{"formula": "BaSr2As2", "sg": "P-3m1", "xc": "DFT-PBEsol", "conduction-band effective mass [m_0]": 0.63}
{"formula": "triclinic BaAlGaSiSe6", "sg": "#1", "xc": "SOGGA11", "conduction-band effective mass [m_0]": 0.47}
{"formula": "trigonal ordered BeCd2Se0.5Te2.5", "sg": "#156", "xc": "DFT-r2SCAN", "conduction-band effective mass [m_0]": 0.14}
{"formula": "trigonal GeSn2S5Se", "sg": "#156", "xc": "mTASK", "conduction-band effective mass [m_0]": 0.47}
{"formula": "tetragonal ordered Mg0.25Cd0.25Zn0.5Se", "sg": "#111", "xc": "r2SCAN+D4", "conduction-band effective mass [m_0]": 0.14}
{"formula": "monoclinic KAgO2", "sg": "#12", "xc": "SCAN", "conduction-band effective mass [m_0]": 0.89}
{"formula": "monoclinic Ba2CaSnTe4", "sg": "#10", "xc": "DFT-r2SCAN", "remark": "doubtful", "conduction-band effective mass [m_0]": 0.41}
{"formula": "Hg2Zn3SSe4", "sg": "R3m", "xc": "r2SCAN+SOC", "remark": "doubtful: the gap is so narrow that the bands may be inverted", "conduction-band effective mass [m_0]": 0.05}
{"formula": "FrInS2", "sg": "C2/c", "xc": "DFT-HSE06", "remark": "doubtful: it relaxed to a cell whose proportions differ from the given one's by over 8%", "conduction-band effective mass [m_0]": 0.30}
{"formula": "GaIn4BAs6", "sg": "Cm", "xc": "DFT-HSE06", "remark": "doubtful: the gap is so narrow that the bands may be inverted", "conduction-band effective mass [m_0]": 0.04}
{"formula": "rhombohedral Ag3TiF7", "sg": "#160", "xc": "r2SCAN+rVV10", "conduction-band effective mass [m_0]": 0.67}
{"formula": "trigonal Ti2SnPtS8", "sg": "#156", "xc": "HLE17", "conduction-band effective mass [m_0]": 1.15}